According to r2SCAN meta-GGA, an O atom (bonded to 4 In; 2.32 Å from the defect) at an O vacancy holding two H (charge 0; as two H on metals; the missing O was bonded to 3 In; nearest metals In at 1.9 Å, In at 2.1 Å, In at 2.1 Å, In at 3.7 Å and In at 3.7 Å) in indium gallium oxide (amorphous, 3 In per 1 Ga) (remark: such values missed their lab check; a learned potential made the glass) has an electric quadrupole coupling constant C_Q of the O-17 nucleus of -1.94 MHz and a η (EFG) of 0.69.

According to LAK on r2SCAN geometries, an O atom (bonded to 1 In, 1 Ga and 1 Zn at 1.82 to 2.11 Å) in am-InGaZnO4 (melt-quench model no. 4, without defects) (remark: such values missed their lab check; a learned potential made the glass) has an electric quadrupole coupling constant C_Q of the O-17 nucleus of 5.27 MHz.

At the r2SCAN meta-GGA level, an O atom (bonded to 1 In, 1 Ga and 1 Zn; 3.60 Å from the defect) at an O vacancy holding two H (charge 0; as two H on metals; the missing O was bonded to 1 In, 2 Ga and 1 Zn; nearest metals Zn at 1.9 Å, Ga at 2.0 Å, In at 2.2 Å, Ga at 3.0 Å and Ga at 3.2 Å) in amorphous In-Ga-Zn-O (In:Ga:Zn = 1:2:1) (remark: such values missed their lab check; a learned potential made the glass; includes a lasting rearrangement of the glass) shows an electric quadrupole coupling constant C_Q of the O-17 nucleus of 5.77 MHz and a η (EFG) of 0.64.

At the LAK on r2SCAN geometries level, an O atom (bonded to 4 Zn; 3.30 Å from the defect) at an O vacancy (charge +2; the missing O was bonded to 2 In and 2 Zn; nearest metals In at 2.5 Å, Zn at 2.6 Å, Zn at 2.6 Å, Zn at 2.6 Å and In at 2.7 Å) in amorphous In-Ga-Zn oxide (In:Ga:Zn = 5:1:6) (remark: such values missed their lab check; a learned potential made the glass; the sign means little, as η is near 1) shows an electric quadrupole coupling constant C_Q of the O-17 nucleus of -2.35 MHz.

According to LAK on r2SCAN geometries, an O atom (bonded to 2 In, 1 Ga and 1 Zn; 3.15 Å from the defect) at an O vacancy (charge +2; the missing O was bonded to 2 In and 2 Zn; nearest metals In at 2.0 Å, Zn at 2.4 Å, In at 2.7 Å, Zn at 2.8 Å and In at 3.4 Å) in amorphous In-Ga-Zn oxide (In:Ga:Zn = 4:1:1) (remark: such values missed their lab check; a learned potential made the glass; includes a lasting rearrangement of the glass) has an electric quadrupole coupling constant C_Q of the O-17 nucleus of -1.03 MHz.

At the r2SCAN with semicore states level, an O atom (bonded to 1 In and 3 Zn at 1.92 to 2.20 Å) in amorphous In-Ga-Zn-O (In:Ga:Zn = 1:3:2) (melt-quench model no. 1, without defects) (remark: such values missed their lab check; a learned potential made the glass) shows an electric quadrupole coupling constant C_Q of the O-17 nucleus of 2.18 MHz.

At the r2SCAN meta-GGA level, an O atom (bonded to 2 In and 2 Zn; 3.59 Å from the defect) at an O vacancy holding two H (charge +2; as one H on metal and a hydroxyl; the missing O was bonded to 3 In and 1 Ga; nearest metals Ga at 1.8 Å, In at 2.3 Å, In at 2.5 Å, In at 2.5 Å and Ga at 3.6 Å) in amorphous In-Ga-Zn oxide (In:Ga:Zn = 2:1:2) (remark: such values missed their lab check; a learned potential made the glass; the sign means little, as η is near 1) shows an electric quadrupole coupling constant C_Q of the O-17 nucleus of 2.02 MHz and a η (EFG) of 0.94.

At the HSE06 on r2SCAN geometries level, an O atom (bonded to 1 In and 2 Zn; 3.23 Å from the defect) at an O vacancy (charge +2; the missing O was bonded to 2 In and 1 Zn; nearest metals In at 1.9 Å, Zn at 2.0 Å, In at 2.2 Å, In at 3.0 Å and In at 3.2 Å) in amorphous In-Zn oxide (In:Zn = 5:1) (remark: such values missed their lab check; a learned potential made the glass; the structure isn't a minimum in HSE06) shows an electric quadrupole coupling constant C_Q of the O-17 nucleus of 5.09 MHz.

At the r2SCAN meta-GGA level, an O atom (bonded to 2 In, 1 Ga and 1 Zn at 1.92 to 2.37 Å) in amorphous In-Ga-Zn oxide (In:Ga:Zn = 2:2:1) (defect-free, quenched sample 7) (remark: such values missed their lab check; a learned potential made the glass) shows an electric quadrupole coupling constant C_Q of the O-17 nucleus of 3.53 MHz and a η (EFG) of 0.86.

At the LAK on r2SCAN geometries level, an O atom (bonded to 1 In, 2 Ga and 1 Zn; 3.89 Å from the defect) at interstitial H (charge -1; as a hydroxyl; nearest metals In at 2.6 Å, In at 2.7 Å, Zn at 2.8 Å, Ga at 2.8 Å and Zn at 3.2 Å) in amorphous In-Ga-Zn-O (In:Ga:Zn = 2:1:1) (remark: such values missed their lab check; a learned potential made the glass; it may ionize in a larger cell; metals trap two of the electrons, and in HSE06 such forms are almost never as stable as charge +1) shows an electric quadrupole coupling constant C_Q of the O-17 nucleus of -3.04 MHz.

According to r2SCAN meta-GGA, an O atom (bonded to 1 In, 1 Ga and 2 Zn; 3.38 Å from the defect) at an O vacancy (charge 0; the missing O was bonded to 2 In and 1 Zn; nearest metals Zn at 1.7 Å, In at 1.9 Å, In at 2.1 Å, In at 3.3 Å and Zn at 3.5 Å) in amorphous In-Ga-Zn-O (In:Ga:Zn = 2:1:3) (remark: such values missed their lab check; a learned potential made the glass; it may ionize in a larger cell) has an electric quadrupole coupling constant C_Q of the O-17 nucleus of -1.60 MHz and a η (EFG) of 0.66.

At the LAK on r2SCAN geometries level, an O atom (bonded to 4 In at 2.06 to 2.60 Å) in am-In2O3 (melt-quench model no. 4, without defects) (remark: such values missed their lab check; a learned potential made the glass) shows an electric quadrupole coupling constant C_Q of the O-17 nucleus of -1.73 MHz.

According to HSE06 on r2SCAN geometries, an O atom (bonded to 1 Ga and 2 Zn; to 2 Ga and 1 Zn without the defect; 2.90 Å from the defect) at an O vacancy holding one H (charge +1; as H on metal; the missing O was bonded to 1 In, 1 Ga and 2 Zn; nearest metals Ga at 1.7 Å, In at 2.2 Å, Zn at 2.9 Å, Zn at 3.0 Å and Zn at 3.0 Å) in amorphous In-Ga-Zn oxide (In:Ga:Zn = 3:1:2) (remark: such values missed their lab check; a learned potential made the glass; includes a lasting rearrangement of the glass) has an electric quadrupole coupling constant C_Q of the O-17 nucleus of 4.92 MHz.

At the r2SCAN with semicore states level, an O atom (bonded to 1 In and 2 Ga at 1.84 to 2.25 Å) in amorphous In-Ga-Zn-O (In:Ga:Zn = 1:4:1) (melt-quench model no. 2, without defects) (remark: such values missed their lab check; a learned potential made the glass) shows an electric quadrupole coupling constant C_Q of the O-17 nucleus of -5.34 MHz.

At the LAK on r2SCAN geometries level, an O atom (bonded to 1 Ga and 2 Zn; 2.75 Å from the defect) at an O vacancy holding two H (charge +2; as one H on metal and a hydroxyl; the missing O was bonded to 1 In and 3 Zn; nearest metals In at 2.0 Å, Zn at 2.1 Å, Zn at 2.3 Å, Zn at 2.8 Å and Zn at 3.1 Å) in amorphous In-Ga-Zn-O (In:Ga:Zn = 3:1:1) (remark: such values missed their lab check; a learned potential made the glass) shows an electric quadrupole coupling constant C_Q of the O-17 nucleus of 4.09 MHz.

According to HSE06 on r2SCAN geometries, an O atom (bonded to 3 Ga; 2.64 Å from the defect) at an O vacancy (charge 0; the missing O was bonded to 3 Ga; nearest metals Ga at 1.4 Å, Ga at 1.6 Å, Ga at 2.3 Å, Ga at 3.4 Å and Zn at 3.4 Å) in gallium zinc oxide (amorphous, 2 Ga per 1 Zn) (remark: such values missed their lab check; a learned potential made the glass) has an electric quadrupole coupling constant C_Q of the O-17 nucleus of 5.26 MHz.

According to r2SCAN meta-GGA, an O atom (bonded to 1 In, 1 Ga and 1 Zn; 3.25 Å from the defect) at an O vacancy holding one H (charge +1; as H on metal; the missing O was bonded to 1 In, 1 Ga and 1 Zn; nearest metals Ga at 2.0 Å, Zn at 2.3 Å, In at 2.7 Å, Zn at 3.3 Å and Zn at 3.5 Å) in amorphous In-Ga-Zn-O (In:Ga:Zn = 1:3:6) (remark: such values missed their lab check; a learned potential made the glass; includes a lasting rearrangement of the glass) has an electric quadrupole coupling constant C_Q of the O-17 nucleus of 4.27 MHz and a η (EFG) of 0.75.

According to LAK on r2SCAN geometries, an O atom (bonded to 2 In and 2 Zn; 3.15 Å from the defect) at interstitial H (charge +1; as a hydroxyl; nearest metals Zn at 2.3 Å, In at 2.6 Å, In at 2.7 Å, In at 2.8 Å and In at 2.8 Å) in indium zinc oxide (amorphous, 2 In per 1 Zn) (remark: such values missed their lab check; a learned potential made the glass) has an electric quadrupole coupling constant C_Q of the O-17 nucleus of 1.31 MHz.

According to LAK on r2SCAN geometries, an O atom (neighbours Ga at 1.85 Å (which has 4 O), Ga at 1.96 Å (4 O), Zn at 2.01 Å (4 O), Ga at 2.25 Å (5 O); 3.12 Å from the defect) at an O vacancy (charge +2; the missing O was bonded to 1 Ga and 2 Zn; nearest metals Ga at 2.3 Å, Zn at 2.9 Å, Ga at 2.9 Å, Zn at 2.9 Å and Ga at 3.3 Å) in amorphous Ga-Zn oxide (Ga:Zn = 5:1) (remark: such values missed their lab check; a learned potential made the glass) has an electric quadrupole coupling constant C_Q of the O-17 nucleus of -3.23 MHz and a η (EFG) of 0.30.

According to HSE06 on r2SCAN geometries, an O atom (bonded to 2 In and 1 Ga; 2.73 Å from the defect) at an O vacancy (charge 0; the missing O was bonded to 2 In and 1 Ga; nearest metals Ga at 1.6 Å, In at 1.9 Å, In at 2.4 Å, Ga at 3.0 Å and Ga at 3.4 Å) in indium gallium oxide (amorphous, 1 In per 2 Ga) (remark: such values missed their lab check; a learned potential made the glass) has an electric quadrupole coupling constant C_Q of the O-17 nucleus of 6.71 MHz.

According to HSE06 on r2SCAN geometries, an O atom (bonded to 1 Ga and 2 Zn; 3.77 Å from the defect) at interstitial H (charge +1; as a hydroxyl; nearest metals In at 2.6 Å, In at 2.7 Å, Zn at 2.9 Å, In at 3.2 Å and In at 3.3 Å) in amorphous In-Ga-Zn oxide (In:Ga:Zn = 4:2:3) (remark: such values missed their lab check; a learned potential made the glass) has an electric quadrupole coupling constant C_Q of the O-17 nucleus of 4.55 MHz.

At the HSE06 on r2SCAN geometries level, an O atom (bonded to 4 In at 2.08 to 2.23 Å) in amorphous In-Ga-Zn-O (In:Ga:Zn = 10:1:1) (melt-quench model no. 2, without defects) (remark: such values missed their lab check; a learned potential made the glass) shows an electric quadrupole coupling constant C_Q of the O-17 nucleus of 2.74 MHz.

According to LAK on r2SCAN geometries, an O atom (of a hydroxyl; neighbours Ga at 1.88 Å (which has 5 O), Ga at 1.92 Å (5 O); H at 1.012 Å; 1.01 Å from the defect) at interstitial H (charge -1; as a hydroxyl; nearest metals Ga at 2.0 Å, Ga at 2.5 Å, Ga at 2.5 Å, Ga at 3.1 Å and Ga at 3.7 Å) in amorphous Ga2O3 (remark: such values missed their lab check; a learned potential made the glass; metals trap two of the electrons, and in HSE06 such forms are almost never as stable as charge +1) has an electric quadrupole coupling constant C_Q of the O-17 nucleus of 5.72 MHz and a η (EFG) of 0.83.

At the r2SCAN meta-GGA level, an O atom (bonded to 1 In and 2 Ga at 1.83 to 2.18 Å) in amorphous In-Ga oxide (In:Ga = 1:5) (defect-free, quenched sample 1) (remark: such values missed their lab check; a learned potential made the glass) shows an electric quadrupole coupling constant C_Q of the O-17 nucleus of 3.76 MHz and a η (EFG) of 0.42.